Compound; Space group; System; Theory; Remark; Result; experimental value
Ca1 N1 Rh1; P42/mmc; Ga-on-Rh substitution (Ga_{Rh}), 1 in 8; DFT (PBEsol); -; substitution energy 0.42 eV; -
In1 N1 O1 Zn1; Pca21; -; HSE06 hybrid DFT; -; average volume per atom 13.7 Å3/atom; -
ZrTi2Nb6; C2/m; (010) surface, 4.6 Å film; HSE12s; -; calculated band-gap energy 0.00 eV; -
Cu2 Hf1 Pd5; I4/mmm; -; r2SCAN meta-GGA; -; density of states within about 0.2 eV of the Fermi energy 0.214 states/eV per atom; -
4H-silicon carbide; P63mc; Sn-on-C substitution (Sn_{C}) (site 2 of 2), 1 in 36; HSE06 hybrid DFT; -; "calculated widest gap in the density of states around EF 1.698 eV; calculated occupied-unoccupied gap 1.698 eV"; undoped SiC (4H, P63mc): band gap = 3.26 eV (300 K)
Ca1 Cu2 Ge1; P63/mmc; neutral Cu self-interstitial (Cu_{i}), 32-atom cell, from the pure elements; r2SCAN meta-GGA; -; formation energy 0.45 eV; -
Al2 Fe3 V3; R3m; -; r²SCAN+rVV10; -; "density of states within about 0.4 eV of the Fermi energy 0.287 states/eV per atom; spin polarisation of the electronic states near the Fermi level -32.07 %; largest on-site spin moment 1.851 μB"; -
Ag2 K1 Sb1 Se4; I-42m; (100) facet, 7.0 Å film; PET-OMAD-S (machine-learned potential); doubtful: the cells may differ in a second way, such as a distortion that only some of them made, so their differences needn't come from the stated change; surface energy γ 0.14 J/m^2; -
MgTl2SiTe4; I-42m; neutral Si vacancy, 32-atom cell; HSE06 hybrid DFT; -; "calculated widest gap in the density of states around EF 0.898 eV; calculated occupied-unoccupied gap 0.898 eV"; -
Ag1 I3 Pb1; Cmc21; 2D slab, 1 layer; r²SCAN+D3(BJ); -; "average distance from each atom to its closest neighbor 2.897 Å; thickness between the outermost atoms 8.935 Å; length of lattice vector a 4.602 Å; b lattice parameter 7.478 Å"; -
Ge3 Pd1 Pt7 Si5; Pm; neutral Pt vacancy (V_{Pt}) (next to 1 Ge, 4 Pt and 5 Si), 32-atom cell; TPSS; -; density of states within about 0.4 eV of the Fermi energy 0.270 states/eV per atom; -
Ag1 As2 Cu1 Ga4 Te4; C222; -; vdW-DF2; -; ΔEf -0.26 eV/atom; -